DFT results

compound; space group; theory; lowest Γ-point phonon frequency excluding acoustic modes (imaginary reported as negative) [cm-1]
ScAuO2; R-3m; MACE-MPA-0+D3(BJ) (machine-learned potential); 105.9
KLi2VO4; I-42m; SevenNet-l3i5 (machine-learned potential); 147.4